According to optB88-vdW, TaAs2 (tantalum arsenide) in I4/mmm (remark: doubtful: it includes the strain energy of another functional's geometry) has an energy of formation of -0.12 eV/atom.

At the r2SCAN level, SrRh2As2 (strontium rhodium arsenide) in P21/c shows an energy of formation of -0.90 eV/atom.

According to LDA, the Ag-Cu-In compound Ag2CuIn4 in C2/m (remark: doubtful: it includes the strain energy of another functional's geometry) has an energy of formation of -0.02 eV/atom.

According to r²SCAN+SOC, the Sr-Pd-In compound SrPd2In in R-3m has an energy of formation of -0.69 eV/atom.

According to HSE06, the Pt-Pd-Zn compound Pt3Pd2Zn4 in P-3m1 (remark: doubtful: it includes the strain energy of another functional's geometry) has an energy of formation of -0.64 eV/atom.

According to LDA, the Pt-Co-Al compound PtCo5Al6 in Cmmm (remark: doubtful: it includes the strain energy of another functional's geometry) has an energy of formation of -0.72 eV/atom.

According to MACE-MPA-0 (machine-learned potential), the Sc-Pd-Cu compound Sc3Pd2Cu in P-3m1 has an energy of formation of -0.69 eV/atom.

At the HSE06 level, ZrMo2O8 in C2/c shows an energy of formation of -2.41 eV/atom.

At the PBEsol level, NbCo2Ni2Ag in Imm2 shows an energy of formation of -0.09 eV/atom.

According to vdW-DF-C09, MgHgZn2Se2S2 in Cm has an energy of formation of -0.78 eV/atom.

At the r²SCAN+D3(BJ) level, a freestanding sheet of O1 Po1 Th1 in P4/nmm (1 monolayer) shows an energy of formation of -2.68 eV/atom.

According to HSE06, In2 Po1 Rb2 Te1 in P-1 (remark: doubtful: it includes the strain energy of another functional's geometry) has an energy of formation of -0.71 eV/atom.

According to r2SCAN, As1 Cd1 P1 Sn1 in I212121 has an energy of formation of -0.19 eV/atom.

According to r2SCAN, Cs4PtO4 (cesium platinum oxide) in I4/m has an energy of formation of -1.18 eV/atom.

At the HSE06 level, NaMg2AlSe4 in I-42m shows an energy of formation of -1.29 eV/atom.

At the r²SCAN+D4 level, B2 Ga1 P2 Sb1 in P3m1 (remark: doubtful: it includes the strain energy of another functional's geometry) shows an energy of formation of -0.02 eV/atom.